Simulation summary

[DFT-LDA] C40 TiSi2 (P6222), (0001) surface, 10.9 Å film: E_surf = 2.09 J/m^2
[HSEsol] MgCdZn2O4 (I-4m2), (100) surface, 11.1 Å film (remark: doubtful: it includes the strain energy of another functional's geometry): E_surf = 0.73 J/m^2
[HSE03] Hg3STe2 (1 0 0) (Cmc2_1), film thickness 13.4 Å (remark: doubtful: it includes the strain energy of another functional's geometry): E_surf = 0.08 J/m^2
[r2SCAN+SOC] Ir2In3 (P-3m1), (0001) surface, 22.0 Å film: E_surf = 1.11 J/m^2